PBEsol run on Mo4CuPt2Ni (Amm2) finished: cell volume per atom = 14 Å3/atom
HSE06 run on PtPd₃ (Cmmm, orthorhombic) finished: cell volume per atom = 15 Å3/atom
PET-OMat-S (machine-learned potential) run on Rh₃Co₅ (I4̄m2, tetragonal) finished: cell volume per atom = 12 Å3/atom
HSE06 run on MoMnAs (P-43m), +0.75% uniaxial strain along [110] finished: cell volume per atom = 15 Å3/atom